Q: What does r²SCAN give for CuNi2Sn in Fm-3m?
A: The E_f is -0.10 eV per atom.

Q: What does r2SCAN+U give for NaNi(CO3)2 in R-3?
A: The bare Drude plasma energy is 1.57 eV, the minimum unscreened plasma energy over polarizations is 0.12 eV, the lowest plasmon excitation energy is 1.06 eV, the transparency window width above the plasmon energy is 0.00 eV, the solar absorptance αs (opaque) is 86 % and the luminous transmittance of a 10 nm thick film is 90 %.

Task: estimate the r²SCAN result for O3Sc2 in R-3.
Answer: average volume of scandium atoms by Bader partitioning 8.7 Å^3 and average volume of oxygen atoms by Bader partitioning 14.7 Å^3

Task: estimate the r2SCAN shifted to the HSE06 gap result for B3Li3O9Pr2 in P2_1/c.
Answer: n(0) 1.77, ε_inf 3.12, index of refraction at 589 nm 1.79, birefringence Δn at long wavelengths 0.071, optical anisotropy Δn (589 nm) 0.075 and Abbe number 58

Q: What does r²SCAN give for Ga7Mn5Zr in Imm2?
A: The avg. Bader charge (Zr) is 1.48 e, the avg. Bader charge (Mn) is 0.14 e and the avg. Bader charge (Ga) is -0.31 e.

Task: estimate the r²SCAN result for AlFeRh6 in C2/m.
Answer: Fe-site Vzz -0.58 ×10²¹ V/m², η of the EFG at Fe 0.59, Al-site Vzz -0.26 ×10²¹ V/m², η of the EFG at Al 0.52, Al NQCC (absolute value) 0.927 MHz and Al NQR frequency ν_NQR (highest line) 0.265 MHz

Task: estimate the r2SCAN+rVV10 result for Cl8FTc2 in C2/m.
Answer: E_f -1.07 eV per atom

Task: estimate the r2SCAN+rVV10 result for Ag3BrS3Te in R3m.
Answer: average electron effective mass 0.29 m_e

Task: estimate the r²SCAN result for HfNi9Zr2 in P4/mmm.
Answer: K0 190 GPa

Task: estimate the r2SCAN+rVV10 result for Br6Rb4Tl in P4/mnc.
Answer: ħω_p 1.90 eV, root mean square (RMS) electron velocity on the Fermi surface 6.01 ×10⁵ m/s, ρ0 × λ 81.4 ×10⁻¹⁶ Ω m², min. plasma freq. 0.19 eV, ωp,max 3.29 eV and product of resistivity and electron mean free path along the most favourable axis 27.3 ×10⁻¹⁶ Ω m²

Task: estimate the r2SCAN+U result for olivine-type AsLiNiO4.
Answer: K0 101 GPa

Q: What does r²SCAN give for Cu4Ga2Ti3 in C2/m?
A: The Ga-site Vzz is 8.98 ×10²¹ V/m², the η of the EFG at Ga is 0.00, the Ga NQCC (absolute value) is 37.1 MHz and the Ga NQR frequency ν_NQR (highest line) is 18.6 MHz.

Q: What does r2SCAN+rVV10 give for PdSe5V in Cmcm?
A: The V-site Vzz is -2.93 ×10²¹ V/m², the η of the EFG at V is 0.05, the V NQCC (absolute value) is 3.69 MHz and the V NQR frequency ν_NQR (highest line) is 0.790 MHz.

Q: What does r²SCAN give for ordered Ba0.5Sr0.5MgIn in P-3m1?
A: The spectral width of the indefinite-permittivity range is 0.00 eV and the avg. Im ε_inter for λ from 800 to 2500 nm is 28.

Q: What does r²SCAN give for As2LaPt2 in I4/mmm?
A: The cell volume per atom is 20.2 A^3/atom.

Q: What does r²SCAN give for NASICON-type KO12P3Sn2?
A: The K0 is 60 GPa.

Q: What does r²SCAN give for Ti3SiC2 in P63/mmc?
A: The Si-site Vzz is -8.48 ×10²¹ V/m², the η of the EFG at Si is 0.00, the C-site Vzz is 0.33 ×10²¹ V/m² and the η of the EFG at C is 0.00.

Task: estimate the r²SCAN result for MgY3 in Immm.
Answer: interband imaginary permittivity ε″ at 0.5 eV 55, interband imaginary permittivity ε″ at 0.75 eV 36, interband imaginary permittivity ε″ at 1 eV 28, interband imaginary permittivity ε″ at 1.25 eV 17, interband imaginary permittivity ε″ at 1.5 eV 16 and interband imaginary permittivity ε″ at 2 eV 21

Q: What does r²SCAN give for BaRh2Zn3 in Cmcm?
A: The color coordinate L* is 81, the CIELAB a* (+ red, − green) is -1, the b* value is 8 and the C* (CIELAB color) is 8.

Task: estimate the r²SCAN result for AlCoHf in P-62m.
Answer: n(Hf 5d) per atom summed over filled states 3.1, mean energy of the filled hafnium 5d states measured from the Fermi level -2.36 eV, n(Co 3d) per atom summed over filled states 7.9, mean energy of the filled cobalt 3d states measured from the Fermi level -1.96 eV, n(Al 3p) per atom summed over filled states 2.4 and mean energy of the filled aluminum 3p states measured from the Fermi level -3.05 eV

Task: estimate the r2SCAN+U result for AgCrF6Mg in P-31c.
Answer: minimum chromium–fluorine bond distance d_min 1.92 angstrom, minimum magnesium–fluorine bond distance d_min 1.99 angstrom and minimum silver–fluorine bond distance d_min 2.46 angstrom

Q: What does r²SCAN give for Co8Fe3Ga4Sc in R-3m?
A: The avg. Bader charge (Sc) is 1.43 e, the avg. Bader charge (Fe) is 0.35 e, the avg. Bader charge (Co) is -0.38 e and the avg. Bader charge (Ga) is 0.14 e.

Q: What does r²SCAN give for AsP2Sc6Se3 in C2/m?
A: The minimum scandium–phosphorus bond distance d_min is 2.60 angstrom, the minimum scandium–arsenic bond distance d_min is 2.67 angstrom and the minimum scandium–selenium bond distance d_min is 2.75 angstrom.

Task: estimate the r²SCAN result for Cu4Hf2ScSi4 in Immm.
Answer: cell volume per atom 14.7 A^3/atom

Task: estimate the r²SCAN result for Y12Ni6Zn in Im-3.
Answer: avg. Bader charge (Y) 1.22 e, avg. Bader charge (Ni) -1.82 e and avg. Bader charge (Zn) -2.29 e

Q: What does r2SCAN+rVV10 give for C11H16N2O4S in P2_1?
A: The n(C 2p) per atom summed over filled states is 2.6, the mean energy of the filled carbon 2p states measured from the valence band edge is -5.99 eV, the n(H 1s) per atom summed over filled states is 0.6, the mean energy of the filled hydrogen 1s states measured from the valence band edge is -6.17 eV, the n(O 2p) per atom summed over filled states is 4.5 and the mean energy of the filled oxygen 2p states measured from the valence band edge is -4.60 eV.

Task: estimate the r²SCAN result for B4Rh4Sr in P4_2/n (remark: metallic, and in good metals electrons carry most of the heat).
Answer: bulk modulus divided by modulus of rigidity 2.36, P-wave velocity VP 6.36 km s⁻¹, transverse wave speed cT 3.31 km s⁻¹, average acoustic velocity 3.70 km s⁻¹, Debye temperature (ΘD) 472 K and theoretical minimum κL 1.3 W/(m K)

Q: What does r²SCAN give for Au5Cr in Cm?
A: The Cr-site Vzz is 1.35 ×10²¹ V/m², the η of the EFG at Cr is 0.35, the Cr NQCC (absolute value) is 4.89 MHz and the Cr NQR frequency ν_NQR (highest line) is 2.49 MHz.

Task: estimate the r²SCAN result for Ge2Sc5Se2 in Cmce.
Answer: n(Se 4p) per atom summed over filled states 4.7 and mean energy of the filled selenium 4p states measured from the Fermi level -5.06 eV

Task: estimate the r²SCAN result for Ca4YIn5 in P4/mmm.
Answer: Y-site Vzz 3.17 ×10²¹ V/m² and η of the EFG at Y 0.00

Q: What does r²SCAN give for GeNa5P3 in P2_1/c?
A: The dE_g/dP is -7.4 meV/GPa, the calculated volume deformation potential of the band gap aV is 0.24 eV, the calculated hydrostatic deformation potential of the lowest direct gap (dE/d ln V) is -0.61 eV and the bulk modulus B is 32.5 GPa.

Q: What does r²SCAN give for HfIr2LaZn in I-4m2?
A: The cell volume per atom is 20.3 A^3/atom.